Calculated properties

We ran DFT (r2SCAN) on K2PbO3 (Cmc21) (at 300 K) and found that its median phonon mean free path for heat conduction is 9.4 nm, its median group speed of heat-conducting phonon modes is 1.9 km/s and its median heat-carrier lifetime is 4.8 ps.

When holes in AgScS2 (P-3m1) is calculated with r2SCAN + spin-orbit coupling (remark: The undoped crystal's own electrons and holes change the coefficient by 10 μV/K or more up to 10¹⁸ per cm³ at 900 K, and the second set's often at heavier doping and lower temperature too. Those values hang on the gap, and on giving electrons and holes the same relaxation time. r2SCAN usually makes a gap too narrow. HSE06 gives these bands a gap of 1.91 eV), the thermoelectric power (TEP) at 900 K with doping of 1e+18 per cubic centimetre is 766 μV K⁻¹, the thermoelectric power (TEP) at 900 K with doping of 1e+19 per cubic centimetre is 579 μV K⁻¹, the thermoelectric power (TEP) at 900 K with doping of 1e+20 per cubic centimetre is 383 μV K⁻¹ and the thermoelectric power (TEP) at 900 K with doping of 1e+21 per cubic centimetre is 195 μV K⁻¹.